Simulation summary

tetragonal ThSiO4 (I4_1/a, no. 88) by r2SCAN → net moment 0.00 μB/atom
cubic ordered GaAs0.25P0.75 (P-43m, no. 215) by r2SCAN → net moment 0.00 μB/atom
orthorhombic K16Zn8OTe15 (Pmn2_1, no. 31) by r²SCAN+rVV10 → net moment 0.00 μB/atom
orthorhombic RbCu2TaTe2Se2 (Ama2, no. 40) by r²SCAN+rVV10 → net moment 0.00 μB/atom
Ac2MgGeO6 (R32) by HSE06 → net moment 0.00 μB/atom
tetragonal Ba4Pb2CuTi4TaNb2O22 (P4/mmm, no. 123) by r2SCAN → net moment 0.00 μB/atom
hexagonal Mn3GeAs2 (P6_3/mmc, no. 194) by r2SCAN → net moment 1.74 μB/atom
monoclinic LaTaO4 (C2/c, no. 15) by r2SCAN → net moment 0.00 μB/atom
tetragonal YIr4B4 (P4_2/n, no. 86) by r2SCAN → net moment 0.00 μB/atom
AgTaO3 (R-3) by HSE06 → net moment 0.00 μB/atom
Ti2V4Ge3C4 (P-6m2) by r2SCAN → net moment 0.00 μB/atom
monoclinic LiMg23MnMo7N32 (Cm, no. 8) by r²SCANh → net moment 0.00 μB/atom